We ran ωB97M-V//ωB97X-D3(BJ) on the gas-phase reaction MnBr(CO)5⁻ → Mn(CO)5⁻ + Br (remark: not checked against measurements; far from the other functionals; the double hybrid and the other functionals disagree) and found that its dissociation energy at 0 K is 1.93 eV. When the gas-phase dissociation IrCp(py)⁺ (rearranged) → Ir(py) + Cp⁺ (py: pyridine) is calculated with ωB97M-V//ωB97X-D3(BJ) (remark: not checked against measurements), the dissociation energy at 0 K is 6.72 eV. We ran ωB97M-V//ωB97X-D3(BJ) on the gas-phase dissociation TaClBr⁺ → TaCl + Br⁺ (remark: not checked against measurements; includes a large, rough spin-orbit shift; a ground state's spin is unsure) and found that its dissociation energy at 0 K is 8.22 eV. We ran ωB97M-V//ωB97X-D3(BJ) on the gas-phase dissociation GeF2(OH)2⁺ → GeF2(OH) + OH⁺ (remark: not checked against measurements) and found that its dissociation energy at 0 K is 5.37 eV. When the gas-phase dissociation ZnCl(NH2)⁻ → Zn(NH2) + Cl⁻ is calculated with ωB97M-V//ωB97X-D3(BJ) (remark: not checked against measurements), the dissociation energy at 0 K is 1.44 eV. We ran ωB97M-V//ωB97X-D3(BJ) on the unimolecular gas-phase decomposition of the rearranged SbHCl2 monocation to SbHCl + Cl⁺ (remark: not checked against measurements) and found that its dissociation energy at 0 K is 7.19 eV. When the gas-phase dissociation Ti(NH2)3(NMe2)⁻ → Ti(NH2)2(NMe2)⁻ + NH2 is calculated with ωB97M-V//ωB97X-D3(BJ) (remark: not checked against measurements; a ground state's spin is unsure; spin-contaminated), the dissociation energy at 0 K is 4.02 eV. We ran ωB97M-V//ωB97X-D3(BJ) on the gas-phase dissociation Mo(iPrCp)H⁻ → Mo(iPrCp) + H⁻ (remark: not checked against measurements; a ground state's spin is unsure) and found that its dissociation energy at 0 K is 3.26 eV. When the gas-phase dissociation PhOMe⁺ → Ph⁺ + OCH3 (parent molecule: anisole) is calculated with ωB97M-V//ωB97X-D3(BJ) (remark: not checked against measurements), the dissociation energy at 0 K is 4.31 eV. When the gas-phase dissociation InMe2⁺ → InMe⁺ + CH3 is calculated with ωB97M-V//ωB97X-D3(BJ) (remark: not checked against measurements), the dissociation energy at 0 K is 2.71 eV. When the reaction SiF4⁺(g) → SiF3(g) + F⁺(g) is calculated with ωB97M-V//ωB97X-D3(BJ) (remark: not checked against measurements; unsure, as CCSD(T) disagrees), the dissociation energy at 0 K is 9.33 eV. When the gas-phase dissociation Nb(NtBu)H3⁺ (rearranged) → NbH3⁺ + NtBu is calculated with ωB97M-V//ωB97X-D3(BJ) (remark: not checked against measurements; unsure, as CCSD(T) disagrees), the dissociation energy at 0 K is 6.32 eV.